r2SCAN gives the (0001) CuAuO$_{2}$ surface (space group R$\bar{3}$m, no. 166) (slab: large) an adsorption energy of H$_{2}$O calculated with the r²SCAN functional of -0.28 eV.